Formula, Space group, Method, Average interband dielectric loss factor ε″ over the 800–2500 nm band
Sc3PtAl3Ge2, P-62m, r²SCAN, 18